{"compound": "Fr4NaCl5", "space_group": "R-3m", "method": "r²SCAN+rVV10", "average partial charge on francium by Bader partitioning [e]": 0.86, "average partial charge on sodium by Bader partitioning [e]": 0.90, "average partial charge on chlorine by Bader partitioning [e]": -0.87}
{"compound": "BiScMoO6", "space_group": "P-31c", "method": "r²SCAN", "bulk modulus [GPa]": 139}
{"compound": "TlAgZrSeS2", "space_group": "P21/m", "method": "HSE", "computed lowest direct bandgap [eV]": 1.36, "computed band gap with SOC [eV]": 1.28, "computed smallest same-k valence-to-conduction gap with SOC [eV]": 1.35}
{"compound": "AlPo", "space_group": "P63/mmc", "method": "r²SCAN+rVV10 shifted to the HSE06 gap", "computed E_onset − E_g [eV]": 0.69, "lowest photon energy with direct absorption coefficient α_dir ≥ 10 μm⁻¹ [eV]": 2.62, "α_direct at λ = 589 nm [per μm]": 2.2, "photovoltaic efficiency limit of a 0.5 μm film from direct optical transitions [%]": 21.2}
{"compound": "TiVRh", "space_group": "Cmmm", "method": "r²SCAN", "C11 [GPa]": 292, "C12 [GPa]": 128, "C13 [GPa]": 143, "C22 [GPa]": 278, "C23 [GPa]": 106, "C33 [GPa]": 231}
{"compound": "CsTlCoI4", "space_group": "P21/m", "method": "r²SCAN+U+rVV10", "shortest Co–I distance [angstrom]": 2.60, "shortest Tl–I distance [angstrom]": 3.51, "shortest Cs–I distance [angstrom]": 3.71}
{"compound": "YNiSn3", "space_group": "Pbcm", "method": "r²SCAN", "Sn 5p PDOS per atom integrated over occupied states": 2.7, "occupied Sn 5p band centre relative to E_F [eV]": -2.77}
{"compound": "Ag3ClF4", "space_group": "Cc", "method": "r²SCAN", "shortest Ag–F distance [angstrom]": 2.10, "shortest Ag–Cl distance [angstrom]": 2.45}
{"compound": "NaZn2(SO3)2(OH)·H2O", "space_group": "P-1", "method": "r²SCAN+rVV10", "C24 [GPa]": -10.7, "C25 [GPa]": -0.7, "C26 [GPa]": 1.5, "C34 [GPa]": -12.7, "C35 [GPa]": -0.4, "C36 [GPa]": 4.8}
{"compound": "Ti3TaMn", "space_group": "C2/m", "method": "r²SCAN", "ρλ product along the least favorable axis [×10⁻¹⁶ Ω m²]": 19.9}
{"compound": "C14H15ClN2", "space_group": "P21", "method": "r²SCAN+rVV10", "hole eff. mass (a direction) [m₀]": 3.8, "hole effective mass along b [m₀]": 9.9}
{"compound": "Ba2Sr3InAl5", "space_group": "P-6m2", "method": "r²SCAN", "N(E_F) [per eV per atom]": 0.65}